## trigonal ordered Hf0.5Zr0.5Se2 (space group P-3m1), V_Zr[0] center, 24 atoms per supercell
GGA-PBE results
remark: doubtful: the moment doesn't fit the electron count, so bands are partly filled on this k-mesh
net spin magnetic moment per cell: 0.607 μB
highest spin magnetic moment among all atomic sites: 0.106 μB

## monoclinic Na6Cl5Br (space group P2/m), Cd_Na center (site 1 of 4), site fraction 1/12
r²SCAN results
net spin magnetic moment per cell: 1 μB
highest spin magnetic moment among all atomic sites: 0.368 μB

## NaYC2O6 (space group C2), B substituting for C, 1 in 6
LDA results
net spin magnetic moment per cell: 1 μB
highest spin magnetic moment among all atomic sites: 0.417 μB

## ZnAl2Se4 (space group Ama2), As substituting for Se (next to 3 Al), 12.5% As
GGA-PBE results
remark: doubtful: the moment doesn't fit the electron count, so bands are partly filled on this k-mesh
net spin magnetic moment per cell: 0.875 μB
highest spin magnetic moment among all atomic sites: 0.228 μB

## orthorhombic In2GaP2As (space group Imm2), As_i[0] center, 30 atoms per supercell
LDA results
remark: doubtful
net spin magnetic moment per cell: 0.243 μB
highest spin magnetic moment among all atomic sites: 0.036 μB

## trigonal SnGe2SeTe2 (space group P3m1), B_Ge center (next to 6 Te), 12.5% B-doped
LAK results
net spin magnetic moment per cell: 1 μB
highest spin magnetic moment among all atomic sites: 0.291 μB

## rhombohedral Al2O3 (space group R3m), Ge_Al center (5-fold site), site fraction 1/14
LDA results
remark: doubtful
net spin magnetic moment per cell: 0.926 μB

## trigonal ordered Ga0.5Al0.5As (space group P3m1), V_Al[0] center (site 1 of 4), 48 atoms per supercell
r²SCAN results
remark: doubtful: the moment doesn't fit the electron count, so bands are partly filled on this k-mesh
net spin magnetic moment per cell: 2.108 μB
highest spin magnetic moment among all atomic sites: 0.302 μB

## rhombohedral BaHgO2 (space group R-3m), V_Hg[0] center, 28 atoms per supercell
GGA-PBEsol results
net spin magnetic moment per cell: 2 μB
highest spin magnetic moment among all atomic sites: 0.665 μB

## trigonal Cu2GaAlO4 (space group P-3m1), V_Cu[0] center, biaxial ε∥ = -1.2% on (0001), 32 atoms/cell
PBE+D3 results
remark: doubtful
net spin magnetic moment per cell: 0.004 μB
highest spin magnetic moment among all atomic sites: 0.001 μB

## MgMn4O6 (space group P-1), Fe substituting for Mn (site 1 of 2), 1 in 12
r2SCAN+rVV10 results
net spin magnetic moment per cell: 5 μB
highest spin magnetic moment among all atomic sites: 3.798 μB

## cubic perovskite SrSiO3, V_Si[0] center, 40 atoms per supercell
r2SCAN+rVV10 results
remark: doubtful: the moment doesn't fit the electron count, so bands are partly filled on this k-mesh
net spin magnetic moment per cell: 2.966 μB
highest spin magnetic moment among all atomic sites: 0.195 μB

## Y2ScIn3N6 (space group C2), C substituting for N (site 3 of 3), 16.7% C
WC results
remark: doubtful: the moment doesn't fit the electron count, so bands are partly filled on this k-mesh
net spin magnetic moment per cell: 0.886 μB
highest spin magnetic moment among all atomic sites: 0.456 μB

## monoclinic ordered Na0.5Li0.5C (space group C2), Ba_Na center (14-fold site), site fraction 1/6
LDA results
remark: doubtful: a missing or small moment may come from starting with too little spin, or none
net spin magnetic moment per cell: 0.000 μB
highest spin magnetic moment among all atomic sites: 0.000 μB

## VMoS2Te2 (space group P-6m2), As substituting for S, 25% As
LDA results
net spin magnetic moment per cell: 0.006 μB
highest spin magnetic moment among all atomic sites: 0.004 μB

## monoclinic Pb2ZrTiO6 (space group Pm), H_i[0] center, 30 atoms per supercell
LDA results
remark: doubtful
net spin magnetic moment per cell: 0.000 μB
highest spin magnetic moment among all atomic sites: 0.000 μB

## tetragonal Mn3O4 (space group I4_1/amd), S_O center, site fraction 1/16
GGA-PBE results
remark: not the ground state
net spin magnetic moment per cell: 51.92 μB
highest spin magnetic moment among all atomic sites: 3.929 μB

## Al2TeSe, Bi substituting for Se in a sheet, 1 in 12
GGA-PBE results
net spin magnetic moment per cell: 1 μB
highest spin magnetic moment among all atomic sites: 0.146 μB

## tetragonal HfO2 (space group P4_2/nmc), Cu_i[0] center, 24 atoms per supercell
LDA+U results
remark: doubtful
net spin magnetic moment per cell: 0.000 μB
highest spin magnetic moment among all atomic sites: 0.000 μB

## trigonal W2Mo2S7Te (space group P3m1), V_Mo[0] center (next to 3 S and 3 Te), 36 atoms per supercell
r2SCAN+D3(BJ) results
remark: doubtful
net spin magnetic moment per cell: 0.320 μB
highest spin magnetic moment among all atomic sites: 0.100 μB

## orthorhombic SiO2 (space group Ima2), V_Si[0] center, 36 atoms per supercell
r2SCAN+D3(BJ) results
net spin magnetic moment per cell: 4 μB
highest spin magnetic moment among all atomic sites: 0.790 μB

## monoclinic MgCdZn2O4 (space group Pm), Cu_Cd center, site fraction 1/4
GGA-PBE results
net spin magnetic moment per cell: 0.999 μB
highest spin magnetic moment among all atomic sites: 0.575 μB

## tetragonal ordered Ge0.25Si0.75O2 (space group P-4), B_Si center (site 1 of 2), site fraction 1/6
TPSS results
net spin magnetic moment per cell: 1 μB
highest spin magnetic moment among all atomic sites: 0.379 μB

## rhombohedral La3FeO6 (space group R3), N_O center (next to 1 Fe), 16.7% N-doped
GGA-PBEsol results
net spin magnetic moment per cell: 4 μB
highest spin magnetic moment among all atomic sites: 2.677 μB

## monoclinic ZnAl6SnN8 (space group Pm), V_N[0] center (site 4 of 6), 32 atoms per supercell
LDA results
net spin magnetic moment per cell: 1 μB
highest spin magnetic moment among all atomic sites: 0.428 μB

## hexagonal ordered W0.5Mo0.5Te2 (space group P-6m2), Sc_Mo center, site fraction 1/4
r2SCAN+rVV10 results
remark: doubtful: the moment doesn't fit the electron count, so bands are partly filled on this k-mesh
net spin magnetic moment per cell: 2.881 μB
highest spin magnetic moment among all atomic sites: 0.762 μB

## rhombohedral MnSe (space group R-3m), Sb_Mn center, site fraction 1/14
PBEsol+U results
net spin magnetic moment per cell: 4.099 μB
highest spin magnetic moment among all atomic sites: 4.544 μB

## wurtzite AlN (space group P6_3mc), V_Al[0] center, 36 atoms per supercell
GGA-PBEsol results
net spin magnetic moment per cell: 3 μB

## orthorhombic Ga2Al2SbPAs2 (space group Fmm2), V_Ga[0] center, 32 atoms per supercell
LDA results
remark: doubtful
net spin magnetic moment per cell: 0.000 μB
highest spin magnetic moment among all atomic sites: 0.000 μB

## trigonal ordered In0.5Al0.5Sb (space group P3m1), V_Sb[0] center (next to 1 Al and 3 In), 36 atoms per supercell
GGA-PBEsol results
remark: doubtful
net spin magnetic moment per cell: 0.125 μB
highest spin magnetic moment among all atomic sites: 0.007 μB

## rhombohedral CsICl2 (space group R-3m), Se_I center, site fraction 1/8
MS2 results
net spin magnetic moment per cell: 1 μB
highest spin magnetic moment among all atomic sites: 0.446 μB

## hexagonal CaAuAs (space group P6_3/mmc), V_As[0] center, 24 atoms per supercell
r²SCAN results
remark: doubtful: the moment doesn't fit the electron count, so bands are partly filled on this k-mesh
net spin magnetic moment per cell: 0.567 μB
highest spin magnetic moment among all atomic sites: 0.035 μB